ωB97M-V//ωB97X-D3(BJ) gives electron attachment to an isolated Sc(NH2)2 molecule with dissociation into neutral Sc(NH2) and the NH2⁻ anion (remark: not checked against measurements) a thermochemical threshold at 0 K of 3.12 eV.
r²SCAN with semicore states gives a Zn atom (bonded to 5 O at 1.96 to 2.24 Å) in a-InGaZnO (In:Ga:Zn = 1:3:2) (defect-free, quenched sample 1) (remark: such values missed their lab check; a learned potential made the glass) a ⁶⁷Zn C_Q of -21.0 MHz.
rev-vdW-DF2 gives SiF3N(CH3)2/NbSi2(10-12) (Si-terminated) (remark: this method missed its lab check on binding energies) a harmonic Gibbs free energy of adsorption at 10 Pa and 200 °C of 0.76 eV, a harmonic Gibbs free energy of adsorption at 10 Pa and 300 °C of 1.02 eV and a harmonic Gibbs free energy of adsorption at 10 Pa and 400 °C of 1.28 eV.
r²SCAN ΔSCF predicts that a Ga atom (with a share of the trapped electrons; neighbours O at 1.86, 1.88 and 2.01 Å; nearest metal In at 2.70 Å; 1.6 Å from the defect) at an O vacancy (charge 0; the missing O was bonded to 1 In and 2 Ga; nearest metals Ga at 1.6 Å, In at 1.6 Å, Ga at 2.7 Å, Ga at 3.0 Å and In at 3.2 Å) in amorphous In-Ga-O with In:Ga = 1:1 (remark: not checked against measurements; a learned potential made the glass) has an E_B(Ga 2p) − ⟨E_B(Ga 2p, defect-free film)⟩ of -1.03 eV.
one-shot HSE06 on r²SCAN+rVV10 orbitals and geometries predicts that a free-standing (110) film of 10 cation layers cut from zinc blende (F-43m) AlN (indexed on a 4.4 × 4.4 × 4.4 Å cell, bare) (remark: this method missed its lab check; the k-mesh can miss a band edge) has an E_vac − E_VBM(bulk) averaged over both surfaces of 7.00 eV.
PBEsol on r²SCAN+rVV10 geometries predicts that tetragonal-phase (P4mm) PbTiO3(001) with SrO-terminated SrRuO3(001) top and bottom contacts shorted together (17 cation planes thick, ending in TiO2, cubic perovskite SrRuO3 strained to fit the film, abrupt single-domain model, with Hf in place of all the outermost cations at its top interface, polarized toward the top interface) (remark: not checked against measurements; sensitive to spin; a band edge is near the Fermi level in r2SCAN+rVV10, so carriers may spill into the film) has an out-of-plane electric field E_film (negative if opposed to the polarization P) of -4.2 MV/cm.
PBEsol gives polar Pca2₁ ZrO2 with cation-site fractions of 3.12% In and 3.12% Ta (stress-free, one quasi-random Zr30InTaO64 cell, single domain, axis 1 the long one and 3 along the polarization as counted from fluorite) (remark: not checked against measurements) a piezoelectric modulus e33 of -1.57 C/m2, a piezoelectric modulus e31 of -1.75 C/m2, a piezoelectric modulus e32 of -1.79 C/m2, a piezoelectric modulus e15 of -0.27 C/m2 and a piezoelectric modulus e24 of 0.77 C/m2.
G₀W₀@r²SCAN + r²SCAN relaxation energies gives interstitial Fe in monoclinic HfO2 (P21/c) (remark: a lower state may be missing; less sure for a partly filled d or f shell; a charge may not be stable; the host's gap may be too narrow; not converged with the cell's size; not checked against measurements) a double acceptor level (1-/2-) above E_v of 5.51 eV.
r²SCAN-D4/SMD//B3LYP-D4 gives water attack facilitated by HF(aq) on the SiN_x model cluster SiF3-NHSiH3 with rupture of the Si–N bond (3 further explicit waters, etchant at 1 mol/L, associative path) (remark: this method missed its lab check; another path, with a much lower barrier, may be taken instead; rough, as its top isn't a saddle; ωB97M-V's Si-N barriers are far below those from measured etch rates) an effective activation Gibbs energy at 25 °C (maximum rise above the lowest preceding minimum, reactants included) of 26.9 kJ/mol and a log10 of the per-bond transition state theory rate in s⁻¹ at 25 °C in 1 M etchant of 8.1.
r²SCAN with semicore states gives an O atom (bonded to 3 Ga at 1.84 to 2.06 Å) in amorphous Ga2O3 (defect-free, quenched sample 3) (remark: such values missed their lab check; a learned potential made the glass) a ¹⁷O C_Q of 5.81 MHz.
ωB97M-V//ωB97X-D3(BJ) predicts that the gas-phase dissociative ionization e⁻ + Mo(cod)(CO)2 → Mo(cod)(CO) + CO⁺ + 2 e⁻ (cod: 1,5-cyclooctadiene) (remark: not checked against measurements) has a thermochemical threshold at 0 K of 15.99 eV.
PBEsol predicts that the band of the O-H stretch of OH bonded to Si (the higher in wavenumber of 2 such; one mode per cell) at the reacting site after the step O-H* + SiH2I2 → O-SiH2I* + HI on α-cristobalite SiO2(101) with a single-silanol density of 4.9 nm⁻² (1.6 nm² cell) (remark: not checked against measurements; the product may have lower forms) has a surface-normal component of the infrared intensity per cell of 37 km/mol.
transition-state theory with Eckart tunneling on PW6B95-D3(BJ)//ωB97X-D3(BJ) predicts that the abstraction HfI4(g) + CH3(g) → HfI3(g) + CH3I(g) (remark: not checked against measurements; in ωB97M-V at 300 °C it's limited by the products' separation, so only an upper bound; part of the path wasn't followed, so the barrier may be higher; strong spin-orbit coupling is left out) has a log10 k at 100 °C (high-pressure limit, k in cm³ molecule⁻¹ s⁻¹) of -24.5, a log10 k at 200 °C (high-pressure limit, k in cm³ molecule⁻¹ s⁻¹) of -20.9, a log10 k at 300 °C (high-pressure limit, k in cm³ molecule⁻¹ s⁻¹) of -18.7 and a log10 k at 400 °C (high-pressure limit, k in cm³ molecule⁻¹ s⁻¹) of -17.1.
optB88-vdW//rev-vdW-DF2 predicts that adsorbed H atom on H-precovered Ru(0001), precoverage 5.0 × 10¹⁴ cm⁻² (1.59 nm² cell) (remark: the same calculation in rev-vdW-DF2 missed its lab check on clean surfaces) has a formation energy referenced to gas-phase H2 of -0.53 eV.
transition-state theory on ωB97M(2)//PBE0-D3(BJ) gives the gas-phase reaction GeH3(OH) → GeH2 + H2O (remark: not checked against measurements) a base-10 logarithm of the high-pressure limiting rate constant (in s⁻¹) at 200 °C of -14.2, a base-10 logarithm of the high-pressure limiting rate constant (in s⁻¹) at 300 °C of -9.3 and a base-10 logarithm of the high-pressure limiting rate constant (in s⁻¹) at 400 °C of -5.9.
RPBE//rev-vdW-DF2 predicts that the reaction Al(iPr-amd)* → Al* + iPr-amd* on Co(0001) (iPr-amd: N,N'-diisopropylacetamidinate) (remark: this method puts whole depositions too far uphill) has a reaction energy with each species adsorbed separately of 2.27 eV.
HSE06 gives SnP3 (R-3m) (r2SCAN structure) a (ρ₀λ)_a, constant mean free path of 33.7 ×10⁻¹⁶ Ω m², a c-axis ρ₀λ figure of merit in the constant-mean-free-path approximation of 19.7 ×10⁻¹⁶ Ω m² and a resistivity × mean free path (constant MFP, based on direction-averaged conductivity) of 27.2 ×10⁻¹⁶ Ω m².
CCSD(T)//ωB97X-D3(BJ) predicts that the gas-phase dissociation HfCl(OMe)2 → Hf(OMe)2 + Cl (remark: not checked against measurements) has a D_0 of 4.96 eV.
ωB97X-D3(BJ) predicts that gaseous Zr(MeCp)(OMe)⁻ (doublet, anion of: methoxo(methylcyclopentadienyl)zirconium) (remark: a ground state's spin is unsure) has a zero-point energy correction of 4.129 eV.
r²SCAN+rVV10 gives the band of the bend of OH bonded to two Al (the highest in wavenumber of 6 such; one mode per cell) on amorphous Al2O3 with 7.2 OH/nm² (1.1 nm² cell) (remark: such values missed their lab check in r2SCAN+rVV10; one small patch, and a learned potential made the glass) a harmonic vibrational frequency of 1120 1/cm and an ω_harm (D in place of H) of 843 1/cm.
HSE06 (partly with r²SCAN force constants) + T-matrix and Boltzmann transport predicts that As on Zn's site in wurtzite ZnO (P63mc) (charge +3, no free-carrier scattering, 1e20 defects/cm³, averaged over directions) (remark: the same calculation in r2SCAN missed its lab check on dopants that give free carriers; the defect's scattering is probably a little low) has a 200 K lattice thermal conductivity of 40.1 W/m·K, a 400 K lattice thermal conductivity of 21.3 W/m·K and a 600 K lattice thermal conductivity of 14.7 W/m·K.
LAK on r²SCAN geometries predicts that an O atom (bonded to 2 In and 2 Zn; 3.09 Å from the defect) at an O vacancy holding one H (charge -1; as H on metal; the missing O was bonded to 1 In and 3 Zn; nearest metals In at 1.4 Å, Zn at 1.8 Å, Zn at 2.1 Å, Zn at 2.7 Å and Zn at 3.3 Å) in amorphous In-Zn-O with In:Zn = 1:3 (remark: such values missed their lab check; a learned potential made the glass; it may ionize in a larger cell; metals trap two of the electrons, and in HSE06 such forms are almost never as stable as charge +1; the sign means little, as η is near 1) has a ¹⁷O C_Q of 1.44 MHz.
ωB97X-D3(BJ) predicts that gaseous HfPh(OMe)3 (name: trimethoxo(phenyl)hafnium) has a Hirshfeld charge on Hf of 0.83 e, a Hirshfeld charge on the phenyl ligand of -0.22 e and a net Hirshfeld charge per methoxo group of -0.20 e.
r²SCAN-D4//ωB97X-D3(BJ) predicts that MnI(g) + e⁻ → Mn(g) + I⁻(g) (remark: not checked against measurements) has a thermochemical threshold at 0 K of -0.20 eV.